rev-vdW-DF2 predicts that the surface reaction NH_ad → H_ad + N_ad on Mo(110) in the presence of 12.5 coadsorbed NH per nm² (1.12 nm² cell) (remark: this method missed its lab check on clean surfaces' barriers; the layer rearranges into a higher form than its reference, and a lower one may exist) has an activation energy from the adsorbed reactant of 1.37 eV.

r2SCAN+rVV10//rev-vdW-DF2 gives *CHCHC(CC)CHCHCC → *CCHC(CC)CHCHCC + *H over Ru(0001) (remark: the same calculation in rev-vdW-DF2 missed its lab check) an activation energy from the adsorbed reactant of 0.50 eV.